r²SCAN predicts that Cu2CdO4 [I4_1/a] has a density of 6.76 g/cc, a signed distance to the hull of all other phases (positive above) of -65 meV/atom and an energy of cohesion of 3.76 eV per atom.
r2SCAN+rVV10 predicts that Pd2Bi [I4/mmm] has a density of 12.73 g/cc, a signed distance to the hull of all other phases (positive above) of 27 meV/atom, an energy of cohesion of 4.04 eV per atom and a total DOS at the Fermi energy of 0.38 per eV per atom.
r²SCAN predicts that Sr2Bi3Nb3O14 [P-1] has a density of 6.32 g/cc, a signed distance to the hull of all other phases (positive above) of 67 meV/atom and an energy of cohesion of 5.63 eV per atom.
r²SCAN gives delta-WN [P-6m2] a density of 16.13 g/cc, a signed distance to the hull of all other phases (positive above) of 326 meV/atom, an energy of cohesion of 6.53 eV per atom and a total DOS at the Fermi energy of 0.49 per eV per atom. Experiment gives it a density of 15940 kg/m³ (hexagonal).